| compound | system | theory | remark | segregation energy from a substitutional site in bulk CoSi2 (negative if bound) [eV] |
|---|---|---|---|---|
| carbon substituting for Si at the coincidence-matched interface of Si-terminated CoSi2(111) and two sheets of graphene | substituting on the most compressed Si site, one solute atom per 1.10 nm², matched at 3:7 surface cells, rotated by 10.9°, graphene strained by 0.1% and 0.1% | r2SCAN+rVV10 | not checked against measurements; an idealized interface, with no sites tried inside the graphene | -0.62 |